According to PBEsol, LiTa12O12 (space group P4/mmm) (plane: (0 0 1), along: 1 0 0) has an ideal shear strength of 31.3 GPa and a shear strain at the peak stress of 30 %. At the PBEsol level, tetragonal IrOs2O6 (space group #136) (plane: (0 0 1), along: 1 0 0) shows an ideal shear strength of 33.0 GPa and a shear strain at the peak stress of 35 %. At the PBEsol level, BaTaO3 (space group Pm-3m) (plane: (0 0 1), along: 1 1 0) shows an ideal shear strength of 27.4 GPa and a shear strain at the peak stress of 35 %. At the r2SCAN level, hexagonal TaBeB (space group #187) (plane: (0 0 1), along: 9 1 0) shows an ideal shear strength of 49.2 GPa and a shear strain at the peak stress of 25 %.